Computed values

At the PBEsol on r²SCAN geometries level, Os substituting for Ti at the unstable stacking fault for 1/3[-12-10] slip on (10-10) in Ti [P63/mmc, no. 194] (remark: not checked against measurements; a lower structure may be missing) shows a segregation energy at the site closest to the fault plane (negative = bound) of -0.404 eV and a minimum segregation energy among sites near the fault, negative if attractive of -0.586 eV.